Calculated properties

[TiOCl₄]2- (solvent: water), square pyramidal, singlet | ωB97M-V/SMD//B3LYP-D4 with no outer waters | lowest Wiberg bond order from Ti to Cl: 0.59 | highest Wiberg bond order from Ti to Cl: 0.60 | Wiberg bond order from Ti to oxo: 1.93